Calculated properties

When the reaction SiCl2(g) + Cl* → SiCl3* (insertion in a surface bond) at a surface Si atom on Cl-terminated Si(001)-(2×1) under +1.5% in-plane strain (2.44 nm² supercell) is calculated with HSE06-D3(BJ)//r2SCAN+rVV10 (remark: not checked against measurements), the energy of adsorption before reaction, with negative values for bound states is -0.36 eV and the ΔE_rxn from the separated reactants to the product is -1.84 eV.